Fe3Ag in Pm-3m by LDA (remark: doubtful: it includes the strain energy of another functional's geometry) -> energy of mixing from Ag and Fe in the Fm-3m structure 426.6 meV/atom